Calculated properties

According to r2SCAN+rVV10, La<sub>5</sub>PSe<sub>4</sub> [No. 139] has a calculated band gap of 0.00 eV.
According to vdW-DF-cx, MgZr3Rh4 [R-3m] has a calculated band gap of 0.00 eV.
According to BLYP, the (101) surface of NbV5W4 [P4/mmm] (12.0 Å film) has a calculated band gap of 0.00 eV.
At the HSE12 level, a (001)-cut slab of AgBS<sub>2</sub> (about 9 Å thick (on the ordered crystal's own axes), with Se for the outermost S) shows a calculated band gap of 2.99 eV.